First-principles data

With r2SCAN+rVV10, we obtain for InMe3 adsorbed on bare β-Mo2N(001) (coverage 0.69 per nm², intact) (remark: the surface is metastable, as it has a lower form; at best metastable, as a reacted form is lower in r2SCAN+rVV10) a shortest adsorbate–surface In–Mo distance of 2.84 Å, a shortest adsorbate–surface C–Mo distance of 2.32 Å, a largest change in In-C bond length on adsorption of 0.373 Å and a largest change in C-H bond length on adsorption of 0.018 Å.